Within r2SCAN, orthorhombic InGa<sub>4</sub>AsSb<sub>4</sub> (100) (Imm2, #44) (slab thickness = 4.3 Å) is found to have a surface energy of 0.45 J/m².